Pd at the (10-11)[1-210] symmetric tilt grain boundary of hcp Ru, most stable site, one solute atom per 0.66 nm² by r2SCAN => shortest Pd-Ru distance from the solute 2.64 Å, Bader charge of the Pd solute -0.27 e, Voronoi volume of the Pd solute 14.6 Å³